First-principles data

Calculations on CaInAuAl (Cmc2_1, #36) with PBEsol yield a bulk resistivity at room temperature of 15.7 μΩ-cm.

Calculations on AgCuAl6 (Cmmm) with r2SCAN yield a bulk resistivity at room temperature of 4.7 μΩ-cm.

With r2SCAN, we obtain for Ti4IrAg (P4/mmm, #123) a bulk resistivity at room temperature of 26.6 μΩ-cm.

Calculations on Ca2PdSn3 (Cm, #8) with r2SCAN yield a bulk resistivity at room temperature of 59.4 μΩ-cm.

With r2SCAN, we obtain for Mg2Rh4GaSi (P4/mmm, #123) a bulk resistivity at room temperature of 3.9 μΩ-cm.

Calculations on ZrRh2Ga (I4/mmm) with r2SCAN yield a bulk resistivity at room temperature of 18.4 μΩ-cm.

With PBEsol, we obtain for TaAg3Zn2 (P4/mmm, #123) a bulk resistivity at room temperature of 10.8 μΩ-cm.

With PBEsol, we obtain for La2AgCuSi2 (P-6m2, #187) a bulk resistivity at room temperature of 45.9 μΩ-cm.